DFT results

| Crystal | System | Method | Remark | Result |
|---|---|---|---|---|
| wurtzite GaN with In on 41.7% of the cation sites | stress-free, one quasi-random Ga28In20N48 cell | r2SCAN+rVV10 | - | crystal volume per cation-sublattice site 25.83 Å³; ratio of lattice constants c/a 1.623; internal parameter u averaged over the cell 0.3776 |
| GaN (wurtzite), Y content 33.3% of cation sites | film orientation (0001), 0% biaxial strain, single quasi-random Ga$_{32}$Y$_{16}$N$_{48}$ supercell, lowest unconstrained path located for switching 48 formula units | r2SCAN+rVV10 | - | average volume per cation in the transition-state structure 27.07 Å³; saddle-point c/a ratio 1.594; calculated bandgap (at the transition state) 2.03 eV |
| polar orthorhombic (Pca21) HfO$_{2}$ | (011) thin film, -2% biaxial misfit strain, collective polarization reversal with O²⁻ moving across the cation layers, via space group Pbcm | r2SCAN+rVV10 | - | average volume per cation in the transition-state structure 31.79 Å³; calculated bandgap (at the transition state) 4.98 eV |
| orthorhombic (oIII, Pca2_1) ZrO$_{2}$ with 1.56% of its oxygen sites left vacant without charge compensation | no applied stress, Zr$_{32}$O$_{63}$ supercell, polarization reversed uniformly by way of the tetragonal phase | r2SCAN+rVV10 | - | average volume per cation in the transition-state structure 33.94 Å³; calculated bandgap (at the transition state) 1.60 eV |
| polar orthorhombic (Pca21) Hf$_{0.5}$Zr$_{0.5}$O$_{2}$ with Fe on 6.25% of the cation sites and compensating vacancies on 1.56% of the O sites | stress-free, Hf$_{15}$Zr$_{15}$Fe$_{2}$O$_{63}$ SQS supercell, one configuration | r2SCAN+rVV10 | - | crystal volume per cation-sublattice site 33.40 Å³; mean polar displacement of the anions from their fluorite sites 0.264 Å; total magnetization of the cell, spin only, initialized ferromagnetically 10 Bohr magnetons |
| polar Pca2₁ phase of HfO$_{2}$ with 6.25 cat.% La and 6.25 cat.% Nb | (001) film, +2% epitaxial strain, one Hf$_{28}$La$_{2}$Nb$_{2}$O$_{64}$ SQS supercell | r2SCAN+rVV10 | - | crystal volume per cation-sublattice site 34.75 Å³; mean polar displacement of the anions from their fluorite sites 0.251 Å; in-plane film stress, averaged over the two in-plane directions (tensile > 0) 7.7 GPa |
| yttrium-doped GaN, hexagonal BN-like polymorph with planarity enforced, 8.33% cation-site doping | film constrained in plane to the (0001) net of the wurtzite phase, equibiaxial strain +2%, alloy modeled by one Ga$_{44}$Y$_{4}$N$_{48}$ SQS | r2SCAN+rVV10 | - | crystal volume per cation-sublattice site 22.96 Å³; ratio of lattice constants c/a 1.481; in-plane film stress, averaged over the two in-plane directions (tensile > 0) -8.0 GPa |
| Al$_{0.83}$Sc$_{0.17}$N (wurtzite), La content 12.5% of cation sites | unstressed, one Al$_{34}$Sc$_{8}$La$_{6}$N$_{48}$ SQS, uniform polarity inversion across the flat-layer hexagonal state | r2SCAN+rVV10 | - | average volume per cation in the transition-state structure 23.28 Å³; saddle-point c/a ratio 1.244; calculated bandgap (at the transition state) 1.94 eV |
| zinc-blende-type GaN alloyed with Sc at a cation fraction of 20.8% | stress-free, Ga$_{38}$Sc$_{10}$N$_{48}$ SQS supercell, one configuration | r2SCAN+rVV10 | - | crystal volume per cation-sublattice site 23.82 Å³ |
| GaN (wurtzite), Gd content 8.33% of cation sites | (0001) film, -3% epitaxial strain, one Ga$_{44}$Gd$_{4}$N$_{48}$ SQS supercell | r2SCAN+rVV10 | - | crystal volume per cation-sublattice site 22.70 Å³; ratio of lattice constants c/a 1.696; internal parameter u averaged over the cell 0.3699; in-plane film stress, averaged over the two in-plane directions (tensile > 0) -12.6 GPa |
| scandium-doped AlN, hexagonal BN-like polymorph with planarity enforced, 16.7% cation-site doping | film constrained in plane to the (0001) net of the wurtzite phase, equibiaxial strain +2%, alloy modeled by one Al$_{40}$Sc$_{8}$N$_{48}$ SQS | r2SCAN+rVV10 | - | crystal volume per cation-sublattice site 19.82 Å³; ratio of lattice constants c/a 1.341; in-plane film stress, averaged over the two in-plane directions (tensile > 0) -17.6 GPa |
| polar orthorhombic (Pca21) ZrO2 with Ga on 6.25% of the cation sites and compensating vacancies on 1.56% of the O sites | (111) film at 0% biaxial strain, one quasi-random Zr30Ga2O63 cell | r2SCAN+rVV10 | - | crystal volume per cation-sublattice site 33.70 Å³; mean polar displacement of the anions from their fluorite sites 0.238 Å; in-plane film stress, averaged over the two in-plane directions (tensile > 0) -0.3 GPa |
| layered hexagonal (held flat) Al0.67Sc0.33N with Hf on 6.25% of the cation sites and compensating vacancies on 2.08% of the cation sites | stress-free, one quasi-random Al28Sc16Hf3N48 cell | r2SCAN+rVV10 | - | crystal volume per cation-sublattice site 22.39 Å³; ratio of lattice constants c/a 1.247 |
| Al$_{0.75}$Sc$_{0.25}$N (wurtzite), Y content 2.08% of cation sites | stress-free, Al$_{35}$Sc$_{12}$YN$_{48}$ SQS supercell, one configuration | r2SCAN+rVV10 | - | crystal volume per cation-sublattice site 22.70 Å³; ratio of lattice constants c/a 1.552; internal parameter u averaged over the cell 0.3912 |
| Al$_{0.67}$Sc$_{0.33}$N (wurtzite), Y content 8.33% of cation sites | (0001) thin film, in-plane biaxial strain -3%, one Al$_{28}$Sc$_{16}$Y$_{4}$N$_{48}$ quasirandom supercell, homogeneous ferroelectric switching along the path through the planar h-BN-like configuration | r2SCAN+rVV10 | - | average volume per cation in the transition-state structure 20.29 Å³; saddle-point c/a ratio 1.395; calculated bandgap (at the transition state) 1.40 eV |
| wurtzite AlN co-doped with B (16.7% of cation sites) and Y (16.7% of cation sites) | stress-free, Al$_{32}$B$_{8}$Y$_{8}$N$_{48}$ SQS supercell, one configuration | r2SCAN+rVV10 | - | crystal volume per cation-sublattice site 21.83 Å³; ratio of lattice constants c/a 1.513; internal parameter u averaged over the cell 0.3858 |
| polar orthorhombic (Pca21) HfO$_{2}$ with Be on 3.12% of the cation sites and compensating vacancies on 1.56% of the O sites | (111) film, +2% epitaxial strain, one Hf$_{31}$BeO$_{63}$ SQS supercell | r2SCAN+rVV10 | - | crystal volume per cation-sublattice site 33.87 Å³; mean polar displacement of the anions from their fluorite sites 0.233 Å; in-plane film stress, averaged over the two in-plane directions (tensile > 0) 5.5 GPa |
| wurtzite AlN with Ca on 12.5% of the cation sites and Zr on 12.5% of the cation sites | stress-free, one quasi-random Al36Ca6Zr6N48 cell | r2SCAN+rVV10 | - | crystal volume per cation-sublattice site 23.41 Å³; ratio of lattice constants c/a 1.556; internal parameter u averaged over the cell 0.3901 |
| P21/c monoclinic phase of ZrO$_{2}$ with Ti dopants occupying 6.25% of cation sites | epitaxial constraint: polar phase (111), biaxial strain -2%, orientation of lowest energy for this phase, 1 SQS, Zr$_{30}$Ti$_{2}$O$_{64}$ | r2SCAN+rVV10 | the monoclinic phase is strongly distorted | crystal volume per cation-sublattice site 34.55 Å³; in-plane film stress, averaged over the two in-plane directions (tensile > 0) -2.8 GPa |
| wurtzite GaN co-doped with Mg (16.7% of cation sites) and Nb (8.33% of cation sites) | unstressed, one Ga$_{36}$Mg$_{8}$Nb$_{4}$N$_{48}$ SQS, uniform polarity inversion across the flat-layer hexagonal state | r2SCAN+rVV10 | - | average volume per cation in the transition-state structure 22.57 Å³; saddle-point c/a ratio 1.348; calculated bandgap (at the transition state) 1.14 eV |
| tetragonal (P42/nmc) ZrO$_{2}$ co-doped with Al on 3.12% and Ga on 3.12% of the cation sites, with compensating vacancies on 1.56% of the O sites | stress-free, Zr$_{30}$AlGaO$_{63}$ SQS supercell, one configuration | r2SCAN+rVV10 | - | crystal volume per cation-sublattice site 33.33 Å³ |
| N-doped monoclinic Hf$_{0.5}$Zr$_{0.5}$O$_{2}$ (P21/c) with N on 3.12% of anion sites and charge-compensating vacancies on 1.56% of O sites | epitaxial constraint: polar phase (001), biaxial strain +2%, orientation of lowest energy for this phase, 1 SQS, Hf$_{16}$Zr$_{16}$O$_{61}$N$_{2}$ | r2SCAN+rVV10 | - | crystal volume per cation-sublattice site 34.87 Å³; in-plane film stress, averaged over the two in-plane directions (tensile > 0) -0.2 GPa |
| zinc-blende-type GaN alloyed with Lu at a cation fraction of 8.33% | stress-free, Ga$_{44}$Lu$_{4}$N$_{48}$ SQS supercell, one configuration | r2SCAN+rVV10 | - | crystal volume per cation-sublattice site 23.39 Å³ |
| polar orthorhombic (Pca21) Hf0.5Zr0.5O2 with Ga on 6.25% of the cation sites and compensating vacancies on 1.56% of the O sites | (111) film at +2% biaxial strain, one quasi-random Hf15Zr15Ga2O63 cell, uniform polarization reversal with the polar and spacer layers swapping roles | r2SCAN+rVV10 | - | average volume per cation in the transition-state structure 33.95 Å³; calculated bandgap (at the transition state) 4.16 eV |